When trigonal ZrCrGaC (zirconium chromium gallium carbide) in P3m1 is calculated with r²SCAN+rVV10, the formation energy per atom is -0.43 eV per atom.
When tetragonal Hf2Cu2SnSiAs2 in P-4m2 is calculated with PET-OMat-S (machine-learned potential), the formation energy per atom is -0.40 eV per atom.